amorphous In-Zn mixed oxide with a molar In-to-Zn ratio of 1:3, Zn atom (bonded to 4 O; 3.31 Å from the defect) at an O vacancy holding one H (charge -1; as H on metal; the missing O was bonded to 3 In and 1 Zn; nearest metals In at 1.7 Å, Zn at 2.0 Å, Zn at 2.2 Å, Zn at 2.7 Å and Zn at 3.0 Å) / LAK on r2SCAN geometries (remark: such values missed their lab check; a learned potential made the glass; it may ionize in a larger cell; metals trap two of the electrons, and in HSE06 such forms are almost never as stable as charge +1) / zinc-67 quadrupolar coupling C_Q 16.4 MHz
single Cl atom adsorbed on Co(0001) / RPBE (remark: the same calculation in r2SCAN+rVV10 missed its lab check on barriers) / minimum activation energy for surface diffusion by hopping 0.144 eV
freestanding HfO2 membrane with (010) faces and 6 cation layers, derived from the monoclinic P21/c polymorph, O → 2 F substitution, 2 per 26 Å² on each side / r2SCAN+rVV10 (remark: not checked against measurements) / longitudinal surface stress along the 5.09 Å edge of the surface cell (negative if compressive) 0.08 N/m / τ⊥ (surface stress normal to the 5.09 Å cell edge, tension positive) -0.78 N/m / abs. shear surface stress (along the 5.09 Å cell axis) 0.38 N/m
gas-phase reaction Mo(iPrCp)2H2 + H2 → Mo(iPrCp)H3 + iPrCpH / CCSD(T)//PBE0-D3(BJ) (remark: not checked against measurements; a ground state's spin is unsure) / heat of reaction at 298 K (ΔH, negative if exothermic) 355.0 kJ/mol
amorphous Si3N4 with 4.3 NH2 and 4.3 NH per nm², reaction N-H* + Ru(EtCp)2 → N-Ru(EtCp)* + EtCpH (Ru(EtCp)2 = bis(ethylcyclopentadienyl)ruthenium) at a full inhibitor layer of HCOOH (bound by HCOOH + NH2* → CHO2* + NH3; 4.3 per nm²), less one molecule per cell,, 1.16 nm² cell, gas at 10 Pa / transition-state theory on ωB97M-V//r2SCAN+rVV10 (remark: not checked against measurements; an unconfirmed saddle; its edge-sharing tetrahedra may be unusually reactive; one patch of a glass that a learned potential made; the slab has a lower form; with estimated vibrations) / log kb (base 10, backward reaction, s⁻¹) at 250 °C 2.7 / log10 of the probability of reaction per gas-surface collision at 250 °C -26.0
the aqueous reaction H3PO4 + H4O6Si2 (SMILES O[Si]1(O)O[Si](O)(O)O1) → Si(OH)2(OSi(OH)3)(OP(O)(OH)2), undissociated molecules at 1 mol/L in pure water, no explicit solvent / r2SCAN-D4/SMD//B3LYP-D4 (remark: checked against only a few measurements) / ΔG at 25 °C -86.0 kJ/mol
gaseous NbO⁺, triplet, cation of: niobium monoxide / ωB97M-V//ωB97X-D3(BJ) (remark: the singlet is spin-contaminated, so the true gap is probably about twice this) / triplet-to-singlet electronic energy change 0.35 eV
the reaction SiClF* → SiCl* + F* on Si-terminated Mo5Si3(110) / optB88-vdW//rev-vdW-DF2 (remark: the same calculation in rev-vdW-DF2 missed its lab check) / forward activation barrier from the adsorbed reactant 0.87 eV
Σ17 STGB with boundary plane (530) and tilt axis [001] in cubic-diamond Si / DFT (r2SCAN) (remark: from thin grains and few k-points, so it can be tenths of an eV off) / highest occupied level relative to the bulk VBM -0.03 eV / lowest unoccupied level relative to the bulk CBM -0.02 eV
reaction Ru(cyclo[C(CH(CH2)(CH3))CHCHC(CH3)CHCH])* → Ru* + cyclo[C(CH(CH2)(CH3))CHCHC(CH3)CHCH]* on Ru(10-15) / rev-vdW-DF2 (remark: this method puts whole depositions too far uphill) / reaction energy relative to isolated adsorbed species, without coadsorbate interactions 0.18 eV
silicon vacancy close to the Si(110)/SiO2 interface, Si side of interface 1, depth 8.6 Å, site with 4 Si neighbors, EF = E_VBM of Si, Si reference / HISS (remark: one site in one model; not checked against measurements) / formation energy of the defect with charge q = +2 4.30 eV / formation energy of the defect with charge q = +1 4.30 eV / formation energy of the defect with charge q = 0 4.68 eV / formation energy of the defect with charge q = -1 5.64 eV / formation energy of the defect with charge q = -2 6.91 eV
amorphous In-Ga-Zn-O (In:Ga:Zn = 1:3:2), O atom (bonded to 1 In and 2 Ga; 2.97 Å from the defect) at an O vacancy holding one H (charge +1; as H on metal; the missing O was bonded to 2 In and 1 Ga; nearest metals Ga at 1.8 Å, In at 2.1 Å, In at 2.2 Å, Ga at 3.1 Å and Ga at 3.2 Å) / DFT (r2SCAN) (remark: such values missed their lab check; a learned potential made the glass) / ¹⁷O C_Q 5.74 MHz / asymmetry ηQ of the quadrupole coupling tensor 0.44
amorphous InGaZnO4 (cooled at 270 K/ps), O atom (bonded to 2 Ga and 1 Zn; 3.47 Å from the defect) at interstitial H (charge -1; as a hydroxyl; nearest metals Ga at 2.4 Å, In at 2.5 Å, Zn at 2.5 Å, In at 2.8 Å and In at 2.8 Å) / DFT (r2SCAN) (remark: not checked against measurements; a learned potential made the glass; metals trap two of the electrons, and in HSE06 such forms are almost never as stable as charge +1; includes a lasting rearrangement of the glass; without the cell's charged background, about 0.2 eV higher per unit of positive charge; with the core hole its sign may differ) / ΔEB(O 1s, initial state) with respect to the pristine-film O average -0.25 eV / O 1s binding energy shift without final-state effects, relative to the same atom in the absence of the defect -0.31 eV
CH2N adsorbed on Ni-terminated δ-Ni2Si(100) (axes b < a < c) / RPBE//rev-vdW-DF2 (remark: the same calculation in rev-vdW-DF2 missed its lab check) / E_form (ref. CH4(g), NH3(g), H2(g)) 2.01 eV
dissociation of adsorbed WOI into WI* and O* on Si-terminated t-WSi2(112) (tetragonal) / rev-vdW-DF2 (remark: this method missed its lab check; the saddle has no imaginary mode on a rigid slab; the barrier may be too low, as DFT didn't follow the whole path) / forward activation barrier from the adsorbed reactant 1.15 eV
gaseous MoMe(CO), name: carbonyl(methyl)molybdenum / r2SCAN-D4//ωB97X-D3(BJ) (remark: the doublet is spin-contaminated, so the true gap may differ much) / doublet energy relative to the sextet without ZPE or thermal corrections 0.48 eV